Calculated properties

NiSnSeS₂ [#12] | HSE | theoretical Eg: 2.00 eV
Sc4InSiC2 [P-6m2], on the lattice of Sc4InGeC2 | r²SCAN | theoretical Eg: 0.00 eV
MgZr₃N [#47], [100] axis strained uniaxially by -2.4% | r²SCAN | theoretical Eg: 0.00 eV
ScLiS2 [P3m1] | HSE | theoretical Eg: 2.94 eV